Hf2Ge2SeS (P4mm) was studied in r2SCAN meta-GGA, where its E$_f$ equals -1.11 eV/atom.

Experimentally, La2Se3 (I-43d) has a formation enthalpy of -933.5 kJ/mol. Within r2SCAN meta-GGA, La$_2$Se$_3$ (C2/c) is found to have an E$_f$ of -2.25 eV/atom.

Within SevenNet-0 (machine-learned potential), LuInOS (Cmme) is found to have an E$_f$ of -1.91 eV/atom.

Within r2SCAN meta-GGA, Bi$_2$GeS$_5$Sn (R3m) (remark: doubtful: it includes the strain energy of another functional's geometry) is found to have an E$_f$ of -0.33 eV/atom.

In2Ga2S3Se (Cm) was studied in rVV10, where its E$_f$ equals -0.62 eV/atom.

Within DFT-LDA, CN$_2$Ti$_2$V (Cm) (remark: doubtful: it includes the strain energy of another functional's geometry) is found to have an E$_f$ of -1.21 eV/atom.

BaCa$_2$Nb$_2$O$_9$Sr (P$\bar{3}$m1) was studied in r2SCAN+D3(BJ), where its E$_f$ equals -3.11 eV/atom.

SSeZn$_2$ (I$\bar{4}$2d) was studied in PBEsol+D3(BJ) (remark: doubtful: it includes the strain energy of another functional's geometry), where its E$_f$ equals -0.73 eV/atom.

Al$_8$Ti$_3$Y (R3m) was studied in DFT (PBEsol), where its E$_f$ equals -0.35 eV/atom.

Cd$_2$HgS$_2$Se (P1) was studied in r2SCAN+D3(BJ), where its E$_f$ equals -0.57 eV/atom.

Within r2SCAN meta-GGA, BrClCs$_2$I$_4$Pb$_2$ (Amm2) is found to have an E$_f$ of -1.45 eV/atom.

Ag$_2$BaGaMg (Imm2) was studied in HSE06 hybrid DFT (remark: doubtful: it relaxed to a cell whose proportions differ from the given one's by over 8%), where its E$_f$ equals -0.24 eV/atom.

CdCu$_3$Pd$_2$ (P4/mmm) was studied in DFT (PBEsol), where its E$_f$ equals -0.09 eV/atom.

Within DFT (PBEsol), Ca$_2$O$_8$Si$_3$ (C2/m) is found to have an E$_f$ of -2.95 eV/atom.

B$_3$GaP$_4$ (Cm) was studied in DFT (PBEsol), where its E$_f$ equals -0.22 eV/atom.

Within HSE06 hybrid DFT, Pb6S2Te3Se (Cm) is found to have an E$_f$ of -0.50 eV/atom.